compound & symmetry & system & method & remark & result \\
\hline
Ti7C3N4 & R-3m & - & GGA-PBEsol & - & formation energy per atom -1.5 eV/atom \\
tetragonal CuHf2Bi3 & P-4m2 & neutral Bi self-interstitial, 24-atom cell & r²SCAN & - & displacement d_max of the most displaced host atom 3.579 Å \\
orthorhombic RuWO5 & Pmma & neutral O monovacancy (next to 2 Ru), 28-atom cell, from the pure elements & HSE & doubtful: it includes the strain energy of another functional's geometry & E_form 3.4 eV \\
MgNb2Rh3 & P4/mmm & (110) surface, 6.2 Å film & HSE & - & density of states within about 0.2 eV of the Fermi energy 0.567 states/eV per atom \\
RhPt4 & R-3m & (0001) surface, 11.2 Å film & r2SCAN+SOC & - & density of states within about 0.2 eV of the Fermi energy 1.599 states/eV per atom \\
orthorhombic Ta2Nb3Au & Cmmm & - & SevenNet-l3i5 (machine-learned potential) & - & polycrystalline shear wave velocity 1.453 km s⁻¹; elastic-constant Debye temperature TD 186.7 K \\
cubic caesium hexafluorosilicate & Fm-3m & In atom occupying a Si lattice site, 1 in 4 & r2SCAN+D3(BJ)-ATM & - & calculated widest gap in the density of states around EF 7.287 eV; calculated highest occupied to lowest unoccupied eigenvalue gap 0.000 eV \\
(100) tetragonal SrAg2GeSi surface & I4mm & 4.4 Å film & HSE & - & density of states within about 0.2 eV of the Fermi energy 0.483 states/eV per atom \\
(100) tetragonal Cs2PtH4 surface & P42/mnm & 9.1 Å film & vdW-DF3-opt1 & - & E_vac − E_VBM 4.4 eV \\
triclinic K2Sb2STe3 & P1 & - & r²SCAN & doubtful & reciprocal of the direction-averaged inverse hole effective mass 1.208 m0 \\
Ti2V2Si3 & C2/m & - & MACE-MPA-0 (machine-learned potential) & - & bulk modulus B0 152 GPa \\
NbNiAs & - & (100) film, about 9 Å thick, with P for the outermost As & HSE & - & calculated band gap Eg 0.0 eV \\
(010) orthorhombic Zr2TiIr2In3 surface & Amm2 & 19.3 Å film & HSE & - & workfunction 3.9 eV \\
cubic Mg7TiH16 & Fm-3m & neutral Mg monovacancy (site 2 of 2), 24-atom cell & LAK & doubtful & spin polarization ratio near the Fermi energy 54.37 % \\
Cu3Au-type MnPt3 & - & Si atom occupying a Pt lattice site, 1 in 24 & GGA-PBEsol & - & unit-cell parameter a 3.868 Å; average distance from the impurity site to the 12 nearest atoms 2.701 Å; change in cell volume per atom -0.357 % \\
triclinic MgAg8Sn2 & P-1 & - & HSE & - & density of states within about 0.4 eV of the Fermi energy 0.242 states/eV per atom \\
tetragonal Ca2Zn7Al & P-4m2 & Ta atom occupying a Ca lattice site, 1 in 8 & HSE & - & density of states within about 0.4 eV of the Fermi energy 0.365 states/eV per atom \\
tetragonal Ba2TiRuO6 & P4/mmm & - & HSEsol & - & maximum site-projected spin moment 1.119 Bohr magnetons \\
orthorhombic Mg5In & Amm2 & - & r²SCAN & - & density 2.910 g/cm3; mean nearest-neighbour distance 3.137 Å; unit-cell parameter a 5.174 Å; length of lattice vector b 3.203 Å; cell parameter along the c axis 16.27 Å; average distance between Mg and its 12 nearest neighbours 3.169 Å \\
InBPSb & P3m1 & - & r²SCAN & - & elastic stiffness constant C44 36.32 GPa; Hill-averaged Poisson ratio 0.233; polycrystalline longitudinal sound velocity 5.217 km s⁻¹; polycrystalline shear wave velocity 3.079 km s⁻¹; elastic-constant Debye temperature TD 363.3 K \\
(101) tetragonal BaSc2As2 surface & I4/mmm & 12.5 Å film & r²SCAN & - & mean nearest-neighbour distance 2.841 Å; slab thickness between the outermost nuclei 11.33 Å; shortest interatomic distance 2.621 Å \\
tetragonal Ta6VRu & I4/mmm & Fe atom occupying a Ru lattice site, 1 in 4 & GGA-PBEsol & - & substitution energy E_sub 0.9 eV \\
(11-20) rhombohedral Sr2NiGe surface & R3m & 10.5 Å film & HSEsol & doubtful: it includes the strain energy of another functional's geometry & surface energy γ 0.7 J/m² \\
FeCuO3 & R-3 & (0001) surface, 9.1 Å film & r²SCAN & not the ground state & maximum site-projected spin moment 1.986 Bohr magnetons \\
triclinic NbS2F2 & P-1 & - & PET-MAD-S 1.6+D3(BJ) (machine-learned potential) & - & cell volume per atom 16 Å^3/atom \\
(010) orthorhombic TiWB2 surface & Pmc21 & 13.4 Å film & r²SCAN & - & density of states within about 0.2 eV of the Fermi energy 0.358 states/eV per atom \\
NiAs-type PtSn & P63/mmc & Mn atom occupying a Pt lattice site, 25% Mn & SCAN+rVV10 & - & density of states within about 0.4 eV of the Fermi energy 0.360 states/eV per atom; spin polarization ratio near the Fermi energy -1.38 %; total spin moment per cell 3.429 Bohr magnetons; maximum site-projected spin moment 3.615 Bohr magnetons \\
hexagonal Sr2NiCuAs2 & P-6m2 & neutral Cu on the As site (next to 3 Ni), 24-atom cell, from the pure elements & r²SCAN & doubtful & E_form 3.4 eV \\
(001) monoclinic RhCo3Ni2Al6 surface & C2/m & 12.2 Å film & HSE & - & net spin moment 0.3 μB per atom \\
(101) L10 NbIr surface & - & 4.6 Å film & rVV10 & doubtful: the cells may differ in a second way, such as a distortion that only some of them made, so their differences needn't come from the stated change & density of states within about 0.2 eV of the Fermi energy 0.879 states/eV per atom \\
tetragonal La2Pd2Pb & P4/mbm & - & HSEsol & - & density of states within about 0.4 eV of the Fermi energy 0.472 states/eV per atom \\
cubic La5Ru3Ga2 & I213 & Al atom occupying a Ga lattice site, 1 in 8 & r²SCAN & - & calculated highest occupied to lowest unoccupied eigenvalue gap 0.000 eV \\